DFT results

1. monoclinic Ti$_2$ZrMoSe$_6$S$_2$ in #5: r2SCAN (remark: doubtful: it includes the strain energy of another functional's geometry) ΔH$_f$ -1.19 eV atom⁻¹